First-principles data

PBEsol+U run on CuReO4 [Fd-3m] (remark: doubtful) finished: harmonic average of the effective mass of holes over crystal directions = 4.141 m0
GGA-PBEsol run on Cu3O2Se [P-6m2], at 7.5 GPa finished: volume strain ε_V = -5.729 %